At the PBEsol level, Co substituting for Ti (15-fold site) in Ti5Si3 (P63/mcm) (1 in 20) shows an electronic density of states near the Fermi level (within about 0.4 eV) of 0.761 states/eV per atom.
According to HSE06, a S(O) center (next to 2 Nb and 1 V) in VNbO4 (#13) (substitution level 1/16) has a theoretical widest DOS gap near the Fermi level E_F of 2.446 eV, a theoretical E_gap (HOMO-LUMO) of 2.446 eV, a total magnetization of the cell of 8 μ_B and a max. atomic spin moment m_s of 1.705 μ_B.
According to HSE06, a (10-11) film of MgAg3Ga3 (about 13 Å thick (on the ordered crystal's own axes)) has a workfunction of 4.34 eV.
According to PBEsol, SnHg3Mg4S6Te2 (#107) has a theoretical band gap of 0.00 eV.
According to PBEsol+DMFT, a (001) film of TiTaSn (about 7 Å thick, with Al for the outermost Sn) has a largest screened d-shell local moment in the paramagnetic phase of 0.365 μ_B, a maximum equal-time d-shell moment of 1.685 μ_B and a quasiparticle mass enhancement factor m*/m_b of 1.172.
According to PBEsol, a Ga(Pt) center (next to 4 Pd and 8 Pt) in MoPt6Pd (#123) (substitution level 1/24) has a substitution energy of -1.20 eV.
According to HSE06, Sc4Au3Sn(10-10) (#166) (film 5.6 angstroms in thickness) (remark: doubtful: it includes the strain energy of another functional's geometry) has a surface energy γ of 1.17 J m-2.
According to optB86b-vdW, a V(Nb)[0] center in CaB2NbO6 (#148) (supercell of 40 atoms) has an electronic density of states near the Fermi level (within about 0.4 eV) of 0.286 states/eV per atom.
According to vdW-DF2, a neutral Pb vacancy in PbCdBr2I2 (C2/m) (36-atom cell, from the pure elements) (remark: doubtful: it includes the strain energy of another functional's geometry) has an E_form of 3.86 eV.
According to HSE12s, a V(Al)[0] center (next to 3 Ag and 9 Al) in Ag3Al5 (#10) (supercell of 32 atoms) has an electronic density of states near the Fermi level (within about 0.4 eV) of 0.284 states/eV per atom.
At the LDA level, Nb2CSb (#166) shows an electronic density of states near the Fermi level (within about 0.4 eV) of 0.641 states/eV per atom.
At the r2SCAN level, an Ir(Sn) center (site 1 of 2) in SnS2 (tin disulfide) (#166) (substitution level 1/12) shows a total magnetization of the cell of 1 μ_B and a max. atomic spin moment m_s of 0.394 μ_B.
At the HISS level, a (110) thin film of Ca3SnSe4 (approx. thickness: 12 Å, orientation: {100} (parent cubic basis), substitution: Mg for outermost Ca) shows a theoretical band gap of 1.73 eV.
According to HSE12s, a neutral Cu vacancy (site 1 of 7) in Cu14ZnGe (Amm2) (48-atom cell) has an electronic density of states near the Fermi level (within about 0.4 eV) of 0.228 states/eV per atom.
At the HSE06@PBE level, matlockite-type BaFI (#129) shows a theoretical minimum vertical band gap of 4.827 eV.
At the HSE06 level, a Fe(Pt) center in ZrPtIn5 (#123) (substitution level 1/4) (remark: doubtful: it includes the strain energy of another functional's geometry) shows a substitution energy of 2.12 eV.
According to PBEsol, CsNa2Bi(110) (#225) (film 5.7 angstroms in thickness) has an ionization potential of 2.15 eV.
At the PBEsol level, Sr2IrGa2(010) (#12) (film 8.7 angstroms in thickness) shows an electronic density of states near the Fermi level (within about 0.2 eV) of 0.769 states/eV per atom.
At the PET-MAD-S 1.6 (machine-learned potential) level, PtPd6Ag2 (#12) shows a Hill-averaged shear modulus G_H of 46.45 GPa, a Hill-averaged Young's modulus of 126.7 GPa, a Poisson's ratio ν_H in the Hill approximation of 0.363, an isotropic aggregate V_P of 4.159 km s⁻¹, a transverse wave speed c_T in a polycrystalline solid of 1.926 km s⁻¹ and an elastic Debye temperature θ_D of 259.3 K.
According to HLE16, LaScNiS3(010) (#11) (film 5.6 angstroms in thickness) has an electron affinity of 4.79 eV.
According to PET-MAD-S 1.6 (machine-learned potential), a V(S)[0] center in La8AsSe4S3 (#166) (vs. pure elements, 32 atoms/cell) has an E_form of 5.35 eV.
According to r2SCAN, Pt8Ag (#139) has a unit-cell parameter a of 10.17 Å, a c lattice constant of 2.722 Å, a volumetric mass density of 19.67 g/cm³, an average nearest-neighbor distance ⟨d_NN⟩ of 2.722 Å and a shortest interatomic contact of 2.722 Å.
According to r2SCAN, BaNiO2 (#63) has a theoretical widest DOS gap near the Fermi level E_F of 0.850 eV and a theoretical E_gap (HOMO-LUMO) of 0.850 eV.
According to r2SCAN, CsLi2BiBr6 (#148) has an E_form of -1.57 eV/atom.
At the vdW-DF3-opt1 level, a Mo(Ti) center in TiNi4Cu (#216) (substitution level 1/4) shows an electronic density of states near the Fermi level (within about 0.4 eV) of 0.767 states/eV per atom.
According to r2SCAN+rVV10, TaW4Ir5(110) (#123) (film 3.9 angstroms in thickness) has a workfunction of 4.67 eV.
At the r2SCAN+D3(BJ) level, a Si(Te) center in hexagonal gallium telluride (#194) (25% Si-doped) shows an average distance from the dopant site to its 3 nearest neighbors of 2.382 Å and a relative change in volume per atom of -8.663 %.
According to r2SCAN+SOC, P substituting for Te in AgHg2GaTe4 (I-42m) (1 in 16) (remark: doubtful: it includes the strain energy of another functional's geometry) has a substitution energy of 0.83 eV.
At the HSE06 level, Ti3FeRh2(110) (#123) (film 8.2 angstroms in thickness) shows an electronic density of states near the Fermi level (within about 0.2 eV) of 0.571 states/eV per atom.
At the r2SCAN level, an Ag(Ni) center in SrNi2Zn3 (#191) (substitution level 1/12) shows a unit-cell parameter a of 5.439 Å, a c lattice constant of 3.900 Å, an average distance from the dopant site to its 6 nearest neighbors of 2.614 Å and a relative change in volume per atom of 1.741 %.
At the PBEsol level, a S(C) center (site 2 of 3) in Zr8C5N3 (#166) (substitution level 1/10) shows an electronic density of states near the Fermi level (within about 0.4 eV) of 0.264 states/eV per atom.
According to MACE-MPA-0+D3(BJ) (machine-learned potential), a K(i)[0] center in KAs4O6Br (#191) (vs. pure elements, 36 atoms/cell) has an E_form of -1.42 eV.